First-principles data

Crystal	Case	Method	Remark	Segregation energy at the most stable site, relative to a substitutional site in bulk Mo (negative = favorable segregation) [eV]
Ga impurity at the bcc-Mo Σ11(332)[1-10] STGB	1 solute atom per 0.93 nm²	RPBE	the same calculation in r2SCAN missed its lab check	-0.43